When interstitial C near the interface of Al2O3 on 4H-SiC(0001) (0.7 Å into the amorphous Al2O3 from interface 1, the Si face, (0001), of 4H-SiC against Al2O3, bonded to 1 C + 3 Si at charge +2, bonded to 4 Si at charge -2) is calculated with hybrid DFT (HSE06) (remark: one site in one model; the defect moves or rebonds away from this site), the net magnetic moment (spin only) in charge state -1 is 1 μB, the shortest bond length of the C atom, to Si, charge state -1 is 1.873 angstrom, the intrinsic atomic orbital charge, C atom, q = -1 is -1.10 e and the largest atomic Hirshfeld spin population, on C, charge state -1 is 0.47 μB. We ran DFT (LDA) on rutile-structured TiO2 with Ti-site co-substitution of 1 In and 1 V per 16-f.u. supercell (most stable arrangement identified, unstressed, Cm (No. 8), ideal rutile frame with a ≤ b, mechanically clamped monodomain at 0 K) (remark: the same calculation in r2SCAN+rVV10 missed its lab check; the cell is polar, so this may be a frozen ferroelectric's response; undoped rutile TiO2 comes out much too soft) and found that its large-signal permittivity along c over ±1 MV/cm is 182, its ΔPc at 1 MV/cm (E ∥ c, stiffer sense) is 13.82 μC/cm², its energy storage density at 1 MV/cm in the stiffer direction along the c axis is 6.26 J/cm³, its polarization change ΔP from 0 to 1 MV/cm along the softer of the ±c directions is 18.17 μC/cm² and its energy stored per unit volume at 1 MV/cm with the field along c in the more easily polarised sense is 8.74 J/cm³. We ran r2SCAN on HSE06 geometries on tantalum incorporated on the hafnium sublattice (Ta_Hf) in HZO (space group Pc, monoclinic) (polar orthorhombic phase, Hf and Zr in alternate (001) planes, charge 0, spin 1/2, about C1 symmetry, nucleus: O with 1 Ta at 2.09 Å, 2 Zr at 2.14 to 2.25 Å and 1 Hf at 2.28 Å, 2.09 Å from the atom with the most spin) (remark: in a test radical the isotropic part was over 25% off the all-electron value) and found that its isotropic ¹⁷O HFCC is -0.14 MHz and its ¹⁷O anisotropic HFCC A_aniso (A∥ = A_iso + 2A_aniso) is -2.12 MHz. When a polar Pca2_1 ZrO2(111) slab between the (0001) faces of two ruthenium electrodes shorted together (6 cation planes thick, hcp Ru strained to fit the film, abrupt single-domain model, polarization counted from cubic fluorite, with 1 O added for each outermost cation at its top interface) is calculated with RPBE on r2SCAN+rVV10 geometries (remark: not checked against measurements; such voltages were far off in lab checks, mostly with the wrong sign), the built-in voltage (ΦBn,top − ΦBn,bottom)/q at D = 0 is 0.45 V. We ran r2SCAN ΔSCF on r2SCAN+rVV10 geometries on a Xe atom (no bond to the surface) of reacted XeF2 (split into Xe (with no bond to the surface), F (on Ge and Si) and F (on Si)) on Cl-terminated Si0.5Ge0.5(100)-(2×1) (one Cl per dimer atom) (areal coverage of 0.82 per square nanometer) (remark: its lab check passed, but had no case like this; one random arrangement of the alloy; other products may be lower) and found that its Xe 3d5/2 binding energy (referenced to the vacuum level of the adsorbate-free surface, calibrated to one measured line) is 675.38 eV. We ran optB88-vdW//rev-vdW-DF2 on the reaction Ir(MeCp)(cod)* → Ir(MeCp)* + cod* on Ir(111) precovered with 1.2 (MeCp) per nm² (1.61 nm² cell, cod: 1,5-cyclooctadiene) (remark: the same calculation in rev-vdW-DF2 missed its lab check on clean surfaces' barriers; a lower path, on which other bonds change too, may exist; DFT didn't follow the whole path; it binds differently on the clean surface; the clean surface's value is doubtful) and found that its transition-state destabilization relative to the clean surface, both energies referenced to the gas (positive = less stable) is 0.47 eV. When the transition state in the aqueous oxidation of the Si-Si bond of Si(SiH3)2F-SiH3 (a cluster model of silicon) by H2O2 with HCl (3 further explicit waters, etchant at 1 mol/L, its parts already together, one-step oxidation; at this point: 2 Si-O bonds form, Si-Si breaks, O-O breaks and 2 H transfers) is calculated with ωB97M-V/SMD//B3LYP-D4, the Si-Si Wiberg bond order (bond to the leaving group) is 0.77, the intrinsic atomic orbital (IAO) charge on the Si center is 0.67 e, the partial charge on the leaving silicon from intrinsic atomic orbital analysis is 0.40 e and the Wiberg bond index of the forming Si–O bond is 0.48. When AlCl2I/D0_23-ZrAl3(110) (Al-terminated) is calculated with rev-vdW-DF2 (remark: this method missed its lab check on binding energies), the harmonic ΔG_ads at 200 °C, 10 Pa is -1.03 eV, the harmonic ΔG_ads at 300 °C, 10 Pa is -0.76 eV and the harmonic ΔG_ads at 400 °C, 10 Pa is -0.50 eV. When Fe on Ga's site near the interface of amorphous SiO2 on amorphous InGaZnO4 (model 2) (4.1 Å into the amorphous InGaZnO4 from interface 1) is calculated with TASK (remark: one site in one model; the glass itself may hold the carrier; includes a wider rearrangement of the stack; an unsure charge correction), the +1/0 CTL referenced to the VBM of amorphous InGaZnO4 is 0.09 eV. When tungsten incorporated on the silicon sublattice (W_Si) in niobium disilicide (space group P6_222, hexagonal) is calculated with DFT (r2SCAN), the q_Bader(W) is -0.04 e, the local magnetic moment on W is 0 μB, the Ω_rel is 6.0 Å³, the shortest W-Si interatomic distance is 2.63 angstrom and the shortest W-Nb interatomic distance is 2.66 angstrom. When an O atom (bonded to 2 In, 1 Ga and 1 Zn; 2.72 Å from the defect) at interstitial H (charge -1; as H on metal; nearest metals In at 1.9 Å, In at 2.1 Å, Ga at 2.8 Å, In at 3.0 Å and Ga at 3.0 Å) in a-InGaZnO (In:Ga:Zn = 1:4:1) is calculated with LAK on r2SCAN geometries (remark: such values missed their lab check; a learned potential made the glass; usually not the lowest form at this charge; the sign means little, as η is near 1), the NQCC C_Q for ¹⁷O is -2.50 MHz. When dissolved Al in Au (space group Fm-3m) is calculated with optB86b-vdW on r2SCAN geometries (remark: the same calculation in r2SCAN missed its lab check on differences between solutes), the equilibrium activation energy for diffusion by the vacancy mechanism, relative to its most stable site is 0.91 eV. We ran B3LYP-D4/C-PCM on the third reaction intermediate for water-induced rupture of the Si-O bond in a SiF3-OSi(OH)3 cluster representing SiO2, in aqueous solution (4 further explicit waters, in pure water, associative path; at this point: adduct) and found that its internuclear distance of the scissile Si–O bond to the leaving group is 1.903 angstrom. We ran DD-PBE0 on HSE06 geometries on the lithium-scandium pair (Li_Al–Sc_Al) in wurtzite aluminum nitride (charge -1, spin 1/2, about Cs symmetry, nucleus: Sc with 5 N at 2.03 to 2.78 Å, part of the defect, 2.05 Å from the atom with the most spin) and found that its spin-up minus spin-down electron count in the atom's Voronoi cell is 0.002 electrons. We ran HSE06 on r2SCAN geometries on a Ga atom (bonded to 4 O; 3.87 Å from the defect) at interstitial H (charge +1; as a hydroxyl; nearest metals Ga at 2.3 Å, Ga at 2.6 Å, Ga at 2.7 Å, Ga at 2.7 Å and Ga at 2.9 Å) in Ga2O3 (amorphous) (remark: such values missed their lab check; a learned potential made the glass) and found that its quadrupole interaction constant C_Q of the ⁷¹Ga nucleus is -20.9 MHz. When a Ga atom (bonded to 5 O at 1.86 to 2.17 Å) in amorphous In-Ga oxide (In:Ga = 1:5) (defect-free, quenched sample 4) is calculated with HSE06 on r2SCAN geometries (remark: such values missed their lab check; a learned potential made the glass), the quadrupole interaction constant C_Q of the ⁷¹Ga nucleus is 35.4 MHz. We ran DD-r2SCAN on the carbon-indium pair (C_O–In_Hf) in monoclinic hafnium oxide (lowest-energy configuration for each charge state) (remark: the pair may not be bound; its two charges lie on unlike sites or axes; not checked against measurements) and found that its (0/3−) thermodynamic transition level above the valence band edge is 3.77 eV, its rate of change with pressure of ET − EV for the (0/-3) level is 21 meV/GPa and its d[EC − ε(0/-3)]/dP is -13 meV/GPa. When the calcium-chlorine pair (Ca_Al–Cl_O) in corundum (alumina) (charge state +1, total spin 1/2, approximate point group C1) is calculated with PBEsol on HSE06 geometries, the spin population summed over all Al atoms is -0.01 electrons, the spin population summed over all Ca atoms is 0.02 electrons, the spin population summed over all Cl atoms is 0.01 electrons and the spin population summed over all O atoms is 0.98 electrons. We ran r2SCAN+rVV10 on AlN in the NaCl (B1) structure containing 8.33% zinc and 8.33% tin on the metal sites (stress-free, Al40Zn4Sn4N48 SQS supercell, one configuration) and found that its effective coordination number of Al is 5.9, its mean bond length around Al is 2.037 angstrom, its effective coordination number of Sn is 6.0, its mean bond length around Sn is 2.120 angstrom, its effective coordination number of Zn is 5.8 and its mean bond length around Zn is 2.137 angstrom. When an In atom (neighbours O at 2.12, 2.17, 2.17, 2.20 and 2.36 Å; H at 1.93 Å; nearest metal In at 3.16 Å; 1.93 Å from the defect) at an O vacancy holding two H (charge +2; as one H on metal and a hydroxyl; the missing O was bonded to 3 In and 1 Zn; nearest metals In at 2.1 Å, In at 2.2 Å, Zn at 2.7 Å, In at 2.7 Å and Zn at 2.9 Å) in a-InGaZnO (In:Ga:Zn = 3:1:1) is calculated with r2SCAN ΔSCF (remark: not checked against measurements; a learned potential made the glass; without the cell's charged background, about 0.2 eV higher per unit of positive charge), the In 3d binding energy relative to the average for indium in the defect-free film is 0.05 eV. When 6-layer MoS2 with the layer registry AbA/BcB/CaC/BcB/CaC/AbA (bottom-up stacking notation, uppercase anions) is calculated with HSE06 on r2SCAN+rVV10 geometries (remark: not checked against measurements), the mean on-site electrostatic potential of layer 2 with respect to that of layer 1 (layers labeled from the bottom) is -43.3 mV, the mean on-site electrostatic potential of layer 3 with respect to that of layer 2 (layers labeled from the bottom) is -50.3 mV, the mean on-site electrostatic potential of layer 4 with respect to that of layer 3 (layers labeled from the bottom) is 49.8 mV, the mean on-site electrostatic potential of layer 5 with respect to that of layer 4 (layers labeled from the bottom) is -51.0 mV and the mean on-site electrostatic potential of layer 6 with respect to that of layer 5 (layers labeled from the bottom) is -56.8 mV. When Au on Mg's site in Mg3CdTe4 (space group P-43m) (an ordered alloy) is calculated with r2SCAN+rVV10 (remark: this charge state isn't settled), the dNN(Au–Te) at q = +1 is 2.70 angstrom and the off-centre displacement of the Au atom at charge +1 is 0.16 angstrom. We ran HISS on the sulfur-vacancy pair (S_As–V_Ga) in cubic gallium arsenide (spin state with total moment 1 μB for defect charge -1 and 0 μB for defect charge -2) (remark: this method missed its lab check) and found that its (1−/2−) thermodynamic transition level above the valence band edge is 0.70 eV and its (1−/2−) thermodynamic transition level below the conduction band edge is 1.02 eV. We ran G0W0@ωB97X-D3(BJ)//ωB97X-D3(BJ) on gaseous GaCl2(NEtMe) (name: dichloro(ethylmethylamido)gallium) (remark: not checked against measurements) and found that its binding energy of occupied level 14 counted down from the HOMO, degenerate levels counted once is 22.1 eV, its binding energy of occupied level 15 counted down from the HOMO, degenerate levels counted once is 24.2 eV, its binding energy of occupied level 16 counted down from the HOMO, degenerate levels counted once is 24.6 eV, its binding energy of occupied level 17 counted down from the HOMO, degenerate levels counted once is 25.0 eV, its binding energy of occupied level 18 counted down from the HOMO, degenerate levels counted once is 27.0 eV and its binding energy of occupied level 19 counted down from the HOMO, degenerate levels counted once is 27.3 eV.